DFT results

trigonal Li3TeI [P-3m1] by r2SCAN+rVV10 => magnetization M 0.00 μ_B/atom
rhombohedral Zn2Tl2O3 [R32] by r2SCAN+rVV10 => magnetization M 0.00 μ_B/atom